Simulation summary

compound, system, functional, remark, Voronoi spin population of the atom [electrons]
diamond cubic Si, "Zn–Na defect pair (Zn_{Si}–Na_{i}), charge 0, spin 1/2, about Cs symmetry, nucleus: Si with 3 Si at 2.33 to 2.41 Å, 1 Zn at 2.71 Å and 1 Na at 2.77 Å, with the most spin", r2SCAN on HSE06 geometries, probably depends on the cell's size, 0.255